Calculations on Ba₂Zn₃In₄Sn (P-4m2) with r²SCAN+SOC yield a density of states within about 0.4 eV of the Fermi energy of 0.350 states/eV per atom.

With r2SCAN meta-GGA, we obtain for Ni₈Cu₃ (C2/m) a lattice parameter a of 7.829 Å, a unit cell dimension b of 3.501 Å and a unit cell dimension c of 8.933 Å.

With DFT (PBEsol), we obtain for the (11-20) facet of HgInPSe (R3m) (12.6 Å film) a VBM depth below vacuum of 5.30 eV.

With r2SCAN meta-GGA, we obtain for a slab cut parallel to the (001) plane of Ir₂In₅ (about 11 Å thick, with La for the outermost In) a work function Φ of 4.06 eV.